Calculated properties

MoO2Cl2 on Si/Mo(110) at an Si precoverage of 10.7 atoms/nm², A = 1.12 nm² by RPBE//rev-vdW-DF2 (remark: the same calculation in rev-vdW-DF2 missed its lab check on clean surfaces; an adsorbed state may be short-lived; it may split as it lands) => change in adsorption energy from the clean surface (positive if weaker) 2.02 eV